* intermediate in the aqueous oxidation of the Si-H bond of Si(NH2)3-H (a cluster model of hydrogen-rich nitride or polysilazane) by HO2⁻, 3 further explicit waters, etchant at 1 mol/L, multistep oxidation; at this point: adduct: B3LYP-D4/C-PCM Si–H_LG distance (LG: leaving group) 1.547 angstrom, Si–O bond distance (new bond) 1.776 angstrom, angle subtended at the central atom by the added group and the leaving group 80 degrees
* gaseous Si2H6, name: disilane: ωB97X-D3(BJ) Si–H interatomic distance (central atom to ligand) 1.485 angstrom, internuclear separation R(Si–Si) 2.331 angstrom, H-Si-H angle (at the central atom) 109 degrees, H-Si-Si angle (at the central atom) 110 degrees
* gaseous SiH2(PMe3), name: dihydrido(trimethylphosphine)silicon: ωB97X-D3(BJ) Si–H interatomic distance (central atom to ligand) 1.528 angstrom, d(Si–P) 2.261 angstrom, H–Si–H angle 95 degrees, θ_H-Si-P 87 degrees
* intermediate in the aqueous oxidation of the Si-H bond of Si(SiH3)(CH3)(OH)-H (a cluster model of silicon with carbon) by HO2⁻, 3 further explicit waters, etchant at 1 mol/L, multistep oxidation; at this point: adduct: B3LYP-D4/C-PCM Si–H_LG distance (LG: leaving group) 1.496 angstrom
* the transition state of the gas-phase insertion SiH4 + GeH2 → GeH3SiH3, singlet path: ωB97X-D3(BJ) bond-breaking Si···H distance 1.76 angstrom, Mayer bond index of the breaking Si···H bond 0.41, r(Si–Ge) for the bond being formed 2.42 angstrom, Mayer bond order of the forming Si-Ge bond 0.78, r(Ge–H) for the bond being formed 1.72 angstrom, Mayer bond order of the forming Ge-H bond 0.54
* third transition state in the aqueous cleavage of the Si-H bond of SiF3-H by HF2⁻, 3 further explicit waters, etchant at 1 mol/L, associative path; at this point: Si-H breaks and H transfer: B3LYP-D4/C-PCM Si–H_LG distance (LG: leaving group) 1.687 angstrom, magnitude of the imaginary vibrational frequency 573 cm⁻¹
* gas-phase oxidative addition of SiH4 to Ru(CO)3 to form RuH(SiH3)(CO)3: ωB97X-D3(BJ) Si–H distance in the product (broken bond) 2.66 angstrom, Mayer's bond order for the ruptured silicon-hydrogen bond in the reaction product 0.03, r_Ru–Si (new bond, product geometry) 2.33 angstrom, Ru-Si Mayer BO (bond formed, product) 0.98, r_Ru–H (new bond, product geometry) 1.65 angstrom, Ru-H Mayer BO (bond formed, product) 0.80
* gaseous SiH2(OSiH3), name: dihydrido(siloxo)silicon: ωB97X-D3(BJ) Si–H interatomic distance (central atom to ligand) 1.493 angstrom, Si–O interatomic distance (central atom to ligand) 1.642 angstrom, H-Si-H angle (at the central atom) 110 degrees, smallest H-Si-O angle (at the central atom) 108 degrees, largest H-Si-O angle (at the central atom) 110 degrees